Compound; Case; Method; Remark; ¹⁷O quadrupole coupling C_Q (eQV_zz/h) [MHz]; Electric-field-gradient (EFG) asymmetry η
low-density amorphous InGaZnO4 (5.53 g/cm³); "O atom (bonded to 1 In, 1 Ga and 2 Zn; 2.71 Å from the defect) at an O vacancy holding one H (charge +1; as H on metal; the missing O was bonded to 1 In and 2 Ga; nearest metals Ga at 1.7 Å, In at 2.2 Å, Ga at 2.5 Å, Zn at 3.0 Å and Ga at 3.5 Å)"; r2SCAN meta-GGA; "such values missed their lab check; a learned potential made the glass"; 1.26; 0.62